Computed values

Task: estimate the HSE06 hybrid DFT result for a (001)-oriented ordered Mg0.25Zn0.75S surface [Pm, no. 6] (terminated by MgS over ZnS, from the bulk band edges).
Answer: ionisation energy 6.43 eV